According to GGA-PBEsol, a 2D sheet of Bi3SbTe6 (-1.2% biaxial strain in its plane) has a mean distance to the closest neighbouring atom of 3.028 Å, a distance between the outermost atomic planes of 7.580 Å, a smallest first-neighbour distance of antimony of 2.935 Å and a maximum first-shell bond length around antimony of 3.179 Å.

At the GGA-PBEsol level, a 2D sheet of GeGa2Te4 (on the lattice of GeSb2Te4) shows a mean distance to the closest neighbouring atom of 2.811 Å, a distance between the outermost atomic planes of 9.681 Å and a mean Ga-site bond distance (CN = 6) of 2.893 Å.

According to r²SCAN, CdZnO2 (space group R3m) (on the lattice of MgZnO2) has a mean distance to the closest neighbouring atom of 1.941 Å and a mean Cd-site bond distance (CN = 4) of 2.064 Å.

At the GGA-PBEsol level, V2O5 (space group C2/m) (on the lattice of Nb2O5) shows a mean distance to the closest neighbouring atom of 1.757 Å and a mean V-site bond distance (CN = 6) of 2.006 Å.

At the LDA level, orthorhombic WCrB2 (space group Amm2) (on the lattice of NbWB2) shows a mean distance to the closest neighbouring atom of 2.091 Å and a mean Cr-site bond distance (CN = 7) of 2.350 Å.

At the r²SCAN level, a 2D sheet of zirconium(IV) sulfide (+1% uniaxial strain along a shortest lattice vector) shows a mean distance to the closest neighbouring atom of 2.567 Å, a distance between the outermost atomic planes of 2.859 Å, a smallest first-neighbour distance of zirconium of 2.567 Å, a maximum first-shell bond length around zirconium of 2.576 Å and an in-plane transverse strain of -0.195 %.

At the GGA-PBEsol level, RuCu2Co2 (space group I4/mmm) (on the lattice of RuRh2Co2) shows a mean distance to the closest neighbouring atom of 2.516 Å and a mean Cu-site bond distance (CN = 12) of 2.628 Å.

At the GGA-PBE level, BaHBr (space group P4/nmm) (on the lattice of BaFBr) shows a mean distance to the closest neighbouring atom of 2.936 Å and a mean H-site bond distance (CN = 4) of 2.701 Å.

According to PBE+D3(BJ), trigonal Sn3HfSe8 (space group P-3m1) (-3.6% biaxial strain in the (0001) plane, other dimensions held) has a mean distance to the closest neighbouring atom of 2.664 Å, a smallest first-neighbour distance of tin of 2.671 Å and a maximum first-shell bond length around tin of 2.707 Å.

According to GGA-PBEsol, orthorhombic Sn3HfO8 (space group Cmmm) (on the lattice of HfTi3O8) has a mean distance to the closest neighbouring atom of 1.979 Å and a mean Sn-site bond distance (CN = 6) of 1.987 Å.

According to GGA-PBE, trigonal NdLaO3 (space group P3m1) (+1% biaxial strain in the (0001) plane, other dimensions held) has a mean distance to the closest neighbouring atom of 2.411 Å, a smallest first-neighbour distance of oxygen of 2.326 Å and a maximum first-shell bond length around oxygen of 2.780 Å.

According to GGA-PBEsol, a sheet of W2Te3S (-1.5% biaxial strain in its plane) has a mean distance to the closest neighbouring atom of 2.545 Å, a distance between the outermost atomic planes of 3.795 Å, a smallest first-neighbour distance of tungsten of 2.387 Å and a maximum first-shell bond length around tungsten of 2.712 Å.

At the PBE+D3(BJ) level, TaW2ReSe8 (space group Pmm2) (+1.6% uniaxial strain along [001], other dimensions held) shows a mean distance to the closest neighbouring atom of 2.538 Å, a smallest first-neighbour distance of selenium of 2.519 Å and a maximum first-shell bond length around selenium of 2.578 Å.

At the r²SCAN level, monoclinic Ge3SiO8 (space group P2/m) (+2% biaxial strain in the (100) plane, other dimensions held) shows a mean distance to the closest neighbouring atom of 1.858 Å, a smallest first-neighbour distance of silicon of 1.809 Å and a maximum first-shell bond length around silicon of 1.841 Å.

At the GGA-PBEsol level, rhombohedral Zr2Hf2CN2 (space group R3m) (+1.5% biaxial strain in the (0001) plane, other dimensions held) shows a mean distance to the closest neighbouring atom of 2.268 Å, a smallest first-neighbour distance of nitrogen of 2.244 Å and a maximum first-shell bond length around nitrogen of 2.333 Å.

At the GGA-PBE level, rhombohedral AlBiLuScO6 (space group R3) (on the lattice of ScGaBiAlO6) shows a mean distance to the closest neighbouring atom of 1.965 Å and a mean Lu-site bond distance (CN = 6) of 2.145 Å.

At the LDA level, orthorhombic TiZrBa2O6 (space group Amm2) (+3.38% shear strain between [010] and [100]) shows a mean distance to the closest neighbouring atom of 2.107 Å, a smallest first-neighbour distance of oxygen of 1.849 Å and a maximum first-shell bond length around oxygen of 2.102 Å.

At the GGA-PBE level, trigonal CoPd3Se2Te2 (space group P3m1) (+2.4% biaxial strain in the (0001) plane, other dimensions held) shows a mean distance to the closest neighbouring atom of 2.693 Å, a smallest first-neighbour distance of selenium of 2.589 Å and a maximum first-shell bond length around selenium of 2.856 Å.

At the GGA-PBE level, rhombohedral Ru4Ge3Si (space group R3) (+2% biaxial strain in the (11-20) plane, other dimensions held) shows a mean distance to the closest neighbouring atom of 2.462 Å, a smallest first-neighbour distance of germanium of 2.466 Å and a maximum first-shell bond length around germanium of 3.098 Å.

At the GGA-PBEsol level, rhombohedral WPtCu2O6 (space group R-3) (on the lattice of Cu2NiWO6) (remark: doubtful) shows a mean distance to the closest neighbouring atom of 1.900 Å.

According to GGA-PBEsol, trigonal In2PSb (space group P3m1) (+1% biaxial strain in the (11-20) plane, other dimensions held) has a mean distance to the closest neighbouring atom of 2.638 Å, a smallest first-neighbour distance of indium of 2.571 Å and a maximum first-shell bond length around indium of 2.849 Å.

According to GGA-PBEsol, tetragonal B7N6P (space group I-4m2) (+2.25% biaxial strain in the (001) plane, other dimensions held) has a mean distance to the closest neighbouring atom of 1.630 Å, a smallest first-neighbour distance of boron of 1.608 Å and a maximum first-shell bond length around boron of 1.615 Å.

According to GGA-PBE, farringtonite Mg3P2O8 (+4.5% shear strain between [100] and [010]) has a mean distance to the closest neighbouring atom of 1.654 Å, a smallest first-neighbour distance of oxygen of 1.541 Å and a maximum first-shell bond length around oxygen of 1.566 Å.

At the GGA-PBEsol level, AlTa3C2 MAX phase (+1.5% biaxial strain in the (10-10) plane, other dimensions held) shows a mean distance to the closest neighbouring atom of 2.306 Å, a smallest first-neighbour distance of aluminum of 2.895 Å and a maximum first-shell bond length around aluminum of 3.122 Å.

According to GGA-PBE, CrSb2 (space group Fdd2) (+3% biaxial strain in the (010) plane, other dimensions held) has a mean distance to the closest neighbouring atom of 2.756 Å, a smallest first-neighbour distance of antimony of 2.756 Å and a maximum first-shell bond length around antimony of 2.937 Å.

At the r²SCAN level, Pt3CoGeSi3 (space group Pm) (on the lattice of Pt3PdGeSi3) shows a mean distance to the closest neighbouring atom of 2.383 Å and a mean Co-site bond distance (CN = 10) of 2.629 Å.

At the GGA-PBEsol level, a sheet of GeSb2SeTe3 (+1% biaxial strain in its plane) shows a mean distance to the closest neighbouring atom of 2.908 Å, a distance between the outermost atomic planes of 10.75 Å, a smallest first-neighbour distance of antimony of 2.971 Å and a maximum first-shell bond length around antimony of 3.145 Å.

According to GGA-PBE, monoclinic Ni3CoSi4 (space group Pm) (+4.5% biaxial strain in the (010) plane, other dimensions held) has a mean distance to the closest neighbouring atom of 2.341 Å, a smallest first-neighbour distance of nickel of 2.337 Å and a maximum first-shell bond length around nickel of 2.837 Å.

According to LDA, trigonal WCs4TeO6 (space group P3) (+2.25% shear strain between [1-100] and [11-20]) has a mean distance to the closest neighbouring atom of 2.203 Å, a smallest first-neighbour distance of oxygen of 1.777 Å and a maximum first-shell bond length around oxygen of 1.871 Å.

At the GGA-PBE level, monoclinic W2CoFeO8 (space group P2) (+3% biaxial strain in the (001) plane, other dimensions held) shows a mean distance to the closest neighbouring atom of 1.914 Å, a smallest first-neighbour distance of cobalt of 2.108 Å and a maximum first-shell bond length around cobalt of 2.269 Å.

At the GGA-PBE level, trigonal Ga6PAs3Sb2 (space group P3m1) (on the lattice of In6PAs3Sb2) shows a mean distance to the closest neighbouring atom of 2.697 Å and an average distance from the Ga site to its first coordination shell of 2.799 Å.

According to GGA-PBEsol, cubic cobalt monoaluminide (space group P2_13) (+3.6% shear strain between [110] and [001]) has a mean distance to the closest neighbouring atom of 2.361 Å, a smallest first-neighbour distance of aluminum of 2.339 Å and a maximum first-shell bond length around aluminum of 2.869 Å.